Q: What does DFT-r2SCAN give for NaVS2 [R3m] (+2% uniaxial strain along [11-20], other dimensions held) (remark: not the ground state)?
A: The electron spin polarization in an energy window around EF is 100 %.